Computed values

the RPA on formation and cohesion (on PBEsol's orbitals) gives SnBaLi2 (Fm-3m) a cohesive energy by the RPA of 2.46 eV per atom.
the RPA on formation and cohesion (on PBEsol's orbitals) predicts that Li3Sn (Fm-3m) has a cohesive energy by the RPA of 2.28 eV per atom.
the RPA on formation and cohesion (on PBEsol's orbitals) gives GaZr (I4_1/amd) a cohesive energy by the RPA of 5.03 eV per atom.
the RPA on formation and cohesion (on PBEsol's orbitals) predicts that ordered Zr0.5Ti0.5B2 (P6/mmm) has a cohesive energy by the RPA of 6.44 eV per atom.
the RPA on formation and cohesion (on PBEsol's orbitals) gives Sr2BaAs2 (P-3m1) a cohesive energy by the RPA of 3.35 eV per atom.
the RPA on formation and cohesion (on PBEsol's orbitals) predicts that Y2BiAs (R-3m) has a cohesive energy by the RPA of 4.73 eV per atom.
the RPA on formation and cohesion (on PBEsol's orbitals) predicts that ZnRu3Si2 (P4/mmm) has a cohesive energy by the RPA of 5.31 eV per atom and a formation energy by the RPA of -0.44 eV per atom.
the RPA on formation and cohesion (on PBEsol's orbitals) predicts that RhZr (Pnma) has a cohesive energy by the RPA of 6.52 eV per atom.
the RPA on formation and cohesion (on PBEsol's orbitals) predicts that TiSr3O5 (P4/mmm) has a cohesive energy by the RPA of 5.52 eV per atom.
the RPA on formation and cohesion (on PBEsol's orbitals) gives ScBC (P6_3/mmc) a cohesive energy by the RPA of 6.01 eV per atom and a formation energy by the RPA of -0.65 eV per atom.
the RPA on formation and cohesion (on PBEsol's orbitals) gives double perovskite MoCaSr2O6 a cohesive energy by the RPA of 5.37 eV per atom and a formation energy by the RPA of -2.83 eV per atom.
the RPA on formation and cohesion (on PBEsol's orbitals) gives CaAl2Si2-type Cd2BaAs2 (P-3m1) a cohesive energy by the RPA of 2.59 eV per atom.
the RPA on formation and cohesion (on PBEsol's orbitals) gives TiBa2O4 (Fmm2) a cohesive energy by the RPA of 5.72 eV per atom.
the RPA on formation and cohesion (on PBEsol's orbitals) predicts that TiAs (P6_3/mmc) has a cohesive energy by the RPA of 4.57 eV per atom.
the RPA on formation and cohesion (on PBEsol's orbitals) predicts that RhZr4Si4 (C2/m) has a cohesive energy by the RPA of 6.19 eV per atom.
the RPA on formation and cohesion (on PBEsol's orbitals) gives calcite-type ScBO3 a cohesive energy by the RPA of 6.52 eV per atom and a formation energy by the RPA of -3.25 eV per atom.
the RPA on formation and cohesion (on PBEsol's orbitals) predicts that BeScGe (I4_1md) has a cohesive energy by the RPA of 4.11 eV per atom and a formation energy by the RPA of -0.62 eV per atom.
the RPA on formation and cohesion (on PBEsol's orbitals) predicts that Sc2RhAl3 (Cmcm) has a cohesive energy by the RPA of 4.45 eV per atom and a formation energy by the RPA of -0.74 eV per atom.
the RPA on formation and cohesion (on PBEsol's orbitals) predicts that β-Al2Ca3N4 has a cohesive energy by the RPA of 4.58 eV per atom and a formation energy by the RPA of -1.22 eV per atom.
the RPA on formation and cohesion (on PBEsol's orbitals) gives Cu4YCa (Imm2) a cohesive energy by the RPA of 3.24 eV per atom and a formation energy by the RPA of -0.17 eV per atom.
the RPA on formation and cohesion (on PBEsol's orbitals) gives InGeTe2 (R-3m) a cohesive energy by the RPA of 2.73 eV per atom and a formation energy by the RPA of -0.15 eV per atom.
the RPA on formation and cohesion (on PBEsol's orbitals) gives InPd (P2_13) a cohesive energy by the RPA of 3.55 eV per atom.
the RPA on formation and cohesion (on PBEsol's orbitals) predicts that In2Li3 (R-3m) has a cohesive energy by the RPA of 2.14 eV per atom.
the RPA on formation and cohesion (on PBEsol's orbitals) gives SnInBa (P3m1) a cohesive energy by the RPA of 3.00 eV per atom.